Crystal  System  Theory  Remark  Quadrupole coupling constant eQV_zz/h for titanium-47 [MHz]  Quadrupolar asymmetry parameter η<sub>Q</sub>
cubic yttrium oxide  yttrium-site titanium, charge +2, spin 1/2, on the Y site with 6 O at a mean 2.28 Å, about C1 symmetry, nucleus: Ti with 5 O at 1.85 to 2.13 Å, part of the defect, 2.93 Å from the atom with the most spin  HSE06 hybrid DFT  not checked against measurements  18.5  0.78